DFT results

At the r2SCAN meta-GGA level, nitrogen incorporated in place of oxygen in the amorphous InGaZnO4 network (charge 0, with N bonded to Ga at 1.95 Å, In at 2.18 Å, In at 2.24 Å, In at 2.51 Å) (remark: a learned potential made the glass) shows a Bader effective charge of that N of -1.18 e.
At the DFT (PBEsol) level, a 2-atom In cluster on monolayer h-BN (lowest form found, unreacted with the surface) (remark: the same calculation in r2SCAN+rVV10 missed its lab check) shows a −E_form per atom of the adsorbed cluster, relative to isolated adatoms (positive = stable) of 0.70 eV, a detachment energy of one atom to an isolated adatom of 1.39 eV and a cluster binding energy per atom with respect to atoms in vacuum (> 0 if bound) of 0.91 eV.